At the r2SCAN level, La4Mn3CuSi4B12 (C222) shows a modulus of rigidity of 101 GPa and an elastic modulus of 239 GPa.

According to HSE06, K2AgCuF6 (P21/c) has an average altermagnetic splitting ⟨ΔE⟩ from HSE06 of 0.081 eV.